Calculations on an O atom (neighbours Ga at 1.81 Å (which has 5 O), Zn at 2.00 Å (5 O), In at 2.06 Å (6 O), Zn at 2.45 Å (5 O); 2.5 Å from the defect) at interstitial H (charge -1; as H on metal; nearest metals Zn at 1.7 Å, Ga at 1.8 Å, Zn at 2.2 Å, Ga at 2.9 Å and Ga at 3.1 Å) in low-density amorphous InGaZnO4 (5.53 g/cm³) with r2SCAN meta-GGA (remark: not checked against measurements; a learned potential made the glass; usually not the lowest form at this charge; without the cell's charged background, about 0.2 eV higher per unit of positive charge; with the core hole its sign may differ) yield an initial-state O 1s binding-energy shift (relative to its element's mean in the defect-free film) of -0.52 eV and an initial-state O 1s binding-energy shift (relative to the same atom without the defect) of -0.40 eV.